Simulation summary

Within HSE06 hybrid DFT, an In-site vacancy in cubic In<sub>2</sub>O<sub>3</sub> (charge +1, spin 1, on the In site with 6 O at a mean 2.19 Å, about C1 symmetry, nucleus: In with 5 O at 2.10 to 2.19 Å, 4.58 Å from the atom with the most spin, mean of 2 alike) (remark: a lower, rearranged state exists; the state is in doubt; the isotropic part lacks core polarization) is found to have a principal ¹¹⁵In hyperfine value (smallest in size) of -13.9 MHz, a principal ¹¹⁵In hyperfine value (middle in size) of -14.7 MHz and a principal ¹¹⁵In hyperfine value (largest in size) of -15.3 MHz.